Simulation summary

| crystal | symmetry | functional | result |
|---|---|---|---|
| Re3Nd2B6 | C2/c, No. 15 | r²SCAN | stiffness coefficient c44 126 GPa; stiffness coefficient c55 139 GPa; stiffness coefficient c66 115 GPa; stiffness coefficient c15 38.5 GPa; stiffness coefficient c25 -6.6 GPa; stiffness coefficient c35 -2.0 GPa |
| Ni2MgP | Pnma, No. 62 | r²SCAN | real part of the dielectric function at 633 nm 2.0; ε_2 at 633 nm 18 |
| HfY2O5 | C2/c, No. 15 | r²SCAN | stiffness coefficient c11 271 GPa; stiffness coefficient c12 130 GPa; stiffness coefficient c13 117 GPa; stiffness coefficient c22 261 GPa; stiffness coefficient c23 79.2 GPa; stiffness coefficient c33 215 GPa |
| RhGeO4 | Cmmm, No. 65 | r²SCAN | ρλ along the worst axis 149 ×10⁻¹⁶ Ω m² |